First-principles data

Pt12Sn3Ti (space group No. 123) / r2SCAN / formation enthalpy -0.5 eV per atom
K3NpZr2Te6 (space group P-1) / r2SCAN+rVV10 / formation enthalpy -1.2 eV per atom
In3La2Si2 (space group No. 12) / r2SCAN / formation enthalpy -0.6 eV per atom
Ga2Pd2Y (space group No. 139) / r2SCAN / formation enthalpy -0.8 eV per atom